one H₂O impurity, intact or dissociated to a hydroxyl pair, in a-In-Zn-O (In:Zn = 1:3) (at a site beside a void where it rests at charge 0 as two hydroxyls, with O bonded to Zn at 2.00 Å, In at 2.14 Å, Zn at 2.15 Å, and O bonded to Zn at 1.94 Å, Zn at 2.02 Å, Zn at 2.10 Å) was studied in HSE06 (relaxed in HSE06) (remark: a learned potential made the glass; not checked against measurements, and a related check on crystals missed; one site in one model; includes a lasting rearrangement of the glass), where its E$_{2OH}$ − E$_{molecule}$ equals -0.47 eV.